Computed values

When an O atom (bonded to 1 In, 1 Ga and 1 Zn; 3.59 Å from the defect) at an O vacancy holding one H (charge -1; as H on metal; the missing O was bonded to 1 In, 1 Ga and 2 Zn; nearest metals Ga at 1.9 Å, Zn at 2.4 Å, Zn at 2.5 Å, In at 2.9 Å and Ga at 3.4 Å) in amorphous InGaZnO4 (cooled at 270 K/ps) is calculated with r2SCAN (remark: such values missed their lab check; a learned potential made the glass; it may ionize in a larger cell; metals trap two of the electrons, and in HSE06 such forms are almost never as stable as charge +1), the ¹⁷O quadrupole coupling constant (C_Q) is -4.67 MHz and the asymmetry parameter η of the electric field gradient tensor is 0.80.